Rb2CrGeCl6 (I4/mmm) by r²SCAN+U+rVV10 (remark: the magnetic order is undecided) => largest site-resolved magnetic moment 3.45 Bohr magnetons, magnetic polarization J 0.00 T, energy advantage of parallel spin alignment over the best alternative arrangement 0.0 meV per magnetic atom
tetragonal ThFe8Be4 (I4/mmm, #139) by r2SCAN => largest site-resolved magnetic moment 2.59 Bohr magnetons, magnetic polarization J 1.37 T, magnitude of the spin polarization at the Fermi level 24 %, energy advantage of parallel spin alignment over the best alternative arrangement 57 meV per magnetic atom
GdH3 (Fm-3m) by r2SCAN => largest site-resolved magnetic moment 6.85 Bohr magnetons, magnetic polarization J 2.28 T, magnitude of the spin polarization at the Fermi level 88 %, energy advantage of parallel spin alignment over the best alternative arrangement 6 meV per magnetic atom
tetragonal Mn3IrH (P-4m2, #115) by r2SCAN => largest site-resolved magnetic moment 3.27 Bohr magnetons, magnetic polarization J 0.00 T, magnitude of the spin polarization at the Fermi level 0.0 %, energy advantage of parallel spin alignment over the best alternative arrangement -346.2 meV per magnetic atom
orthorhombic BaMnF4 (Cmc21, #36) by r2SCAN => largest site-resolved magnetic moment 4.17 Bohr magnetons, magnetic polarization J 0.00 T, energy advantage of parallel spin alignment over the best alternative arrangement -25 meV per magnetic atom; vs experiment: ordered moment = 4.8 μB (for Mn, neutron diffraction)
monoclinic LiNiO2 (C2, #5) by r²SCAN+U => largest site-resolved magnetic moment 1.59 Bohr magnetons, magnetic polarization J 0.00 T, energy advantage of parallel spin alignment over the best alternative arrangement -50 meV per magnetic atom
Ti3Te (Pm-3n) by r2SCAN => largest site-resolved magnetic moment 0.32 Bohr magnetons, magnetic polarization J 0.23 T, magnitude of the spin polarization at the Fermi level 28 %, energy advantage of parallel spin alignment over the best alternative arrangement 1 meV per magnetic atom
monoclinic Fe2F5 (C2, #5) by r²SCAN+U => largest site-resolved magnetic moment 4.05 Bohr magnetons, magnetic polarization J 0.64 T, energy advantage of parallel spin alignment over the best alternative arrangement -28 meV per magnetic atom